Calculated properties

Task: estimate the r2SCAN on r2SCAN+rVV10 geometries result for a free-standing (110) film of 8 cation layers cut from monoclinic (P21/c) Hf0.5Zr0.5O2 (Hf and Zr in alternate planes, with 1 HCl taken up on each face per 38 Å² cell) (remark: not checked against measurements; sensitive to the arrangement of H).
Answer: magnitude of the difference between its faces' vacuum levels 0.13 eV